First-principles data

Si, vanadium interstitial, charge +1, spin 2, about D2d symmetry, nucleus: Si with 4 Si at 2.33 to 2.41 Å and 1 V at 2.48 Å, 2.48 Å from the atom with the most spin, mean of 4 alike; PBEsol on HSE06 geometries (remark: the ground state is unsure; not a gapped ground state in this method; the isotropic part lacks core polarization); Fermi-contact hyperfine coupling a for silicon-29: 3.82 MHz; A_dip(²⁹Si) (A∥ = A_iso + 2A_dip): -0.71 MHz
β-Si3N4, C_N-O_i associate, charge +2, spin 1/2, on the N site with 3 Si at a mean 1.73 Å, about C1 symmetry, nucleus: Si with 4 N at 1.70 to 1.92 Å, 2.75 Å from the atom with the most spin; PBEsol on HSE06 geometries (remark: the isotropic part lacks core polarization); Fermi-contact hyperfine coupling a for silicon-29: -65.6 MHz; A_dip(²⁹Si) (A∥ = A_iso + 2A_dip): -3.48 MHz
4H-SiC, Cl_C-V_Si associate, 4H polytype, charge +1, spin 1, on the hexagonal site of Si and the quasi-cubic site of C, about Cs symmetry, nucleus: Si with 4 C at 1.82 to 1.91 Å, 4.52 Å from the atom with the most spin; HSE (remark: the isotropic part lacks core polarization); Fermi-contact hyperfine coupling a for silicon-29: 10.3 MHz; A_dip(²⁹Si) (A∥ = A_iso + 2A_dip): -0.80 MHz
α-quartz SiO2 [P3221, No. 154], F_O-Ge_Si associate, charge 0, spin 1/2, about C1 symmetry, nucleus: Si with 4 O at 1.61 to 1.62 Å, 2.98 Å from the atom with the most spin; DD-PBE0 on HSE06 geometries (remark: the isotropic part lacks core polarization); Fermi-contact hyperfine coupling a for silicon-29: 5.15 MHz; A_dip(²⁹Si) (A∥ = A_iso + 2A_dip): 0.40 MHz